Calculated properties

DFT-r2SCAN predicts that the (111) surface of half-Heusler ScNiBi in F-43m (ending in Bi over Ni, from the bulk band edges) has a CBM depth below vacuum of 4.4 eV.
DFT-r2SCAN gives the (103) surface of PbFCl-type PrOCl in P4/nmm (ending in Cl over PrO, from the bulk band edges) (remark: 4f levels left out) a CBM depth below vacuum of 1.4 eV.